Computed values

| crystal | symmetry | system | functional | remark | energy of formation [eV] |
|---|---|---|---|---|---|
| SnSi5C6 | C2 | Si(C)^{0} (site 3 of 3), pure-element reservoirs, 36-atom supercell | PET-OMat-S (machine-learned potential) | - | 2.90 |
| AlB4N3P2 | Cm | V(N)^{0} (site 2 of 3), pure-element reservoirs, 30-atom supercell | PBE | doubtful: it includes the strain energy of another functional's geometry | 3.74 |
| SnC | P63mc | neutral C vacancy (site 1 of 2), 32-atom cell, Sn-rich | PBEsol | - | 1.89 |
| inverse spinel Mg2TiO4 | Imma | neutral Mg-on-Ti antisite, 28-atom cell, from the pure elements | PBE | - | 6.32 |
| KNaSbNbO6 | F-43m | V(Na)^{0}, pure-element reservoirs, 40-atom supercell | PBE | - | 3.90 |
| Zn2SeTe | P3m1 | Se(i)^{0}, pure-element reservoirs, 36-atom supercell | PBE | - | 1.46 |
| Ge3Si | P-1 | neutral Ge vacancy (site 6 of 6), 32-atom cell, Ge-rich | PBEsol | doubtful: it includes the strain energy of another functional's geometry | 2.70 |
| TaSiC2 | P6_3mc | Si(C)^{0} (next to 3 Si and 1 Ta), pure-element reservoirs, 32-atom supercell | PBEsol | - | 1.79 |
| IGZO | R3m | In(Ga)^{0}, pure-element reservoirs, 28-atom supercell | SevenNet-l3i5 (machine-learned potential) | - | 1.22 |
| Ti4CN3 | P4/mmm | N(C)^{0}, pure-element reservoirs, 32-atom supercell | LAK | doubtful: it includes the strain energy of another functional's geometry | -1.75 |
| niccolite (nickel arsenide) | - | V(As)^{0}, nickel-rich, 32 atoms/cell | MACE-MPA-0 (machine-learned potential) | - | 1.11 |
| WMo2TiSe8 | P-6m2 | neutral Se vacancy (site 4 of 4), 36-atom cell, from the pure elements | PBE+D3(BJ) | - | 3.34 |
| SrAg4AsSb | R3m | As(Sb)^{0}, pure-element reservoirs, 28-atom supercell | PBEsol | - | -0.09 |
| Ga2AlSb3 | Cm | Ga(Al)^{0}, pure-element reservoirs, 30-atom supercell | PBEsol+D3 | doubtful: it includes the strain energy of another functional's geometry | -0.02 |
| ZrTiSi2 | Pmc2_1 | V(Zr)^{0}, pure-element reservoirs, 32-atom supercell | PBE | doubtful: it includes the strain energy of another functional's geometry | 3.44 |
| WSeTe | - | V(Te)^{0} in a sheet, pure-element reservoirs, 36-atom supercell | PET-OMAD-S (machine-learned potential) | - | 1.96 |